First-principles data

Formula; Symmetry; System; Theory; Result
triclinic SrSbS₄; No. 2; +3% biaxial strain in the (001) plane; LDA; electron effective mass 0.49 electron masses
CrB2; R-3m; +1.2% biaxial strain in the (10-10) plane; PBEsol; "density of states within about 0.2 eV of the Fermi level 0.417 states/eV per atom; energy relative to the unstrained cell 4.845 meV/atom; mean in-plane stress, positive in tension 8.211 GPa"
monoclinic Rb₂YBiS₄; No. 10; -; PBEsol; formation energy -1.36 eV per atom
La2Te2HF; P-6m2; -; PET-MAD-S 1.6+D3(BJ) (machine-learned potential); bulk modulus 70 GPa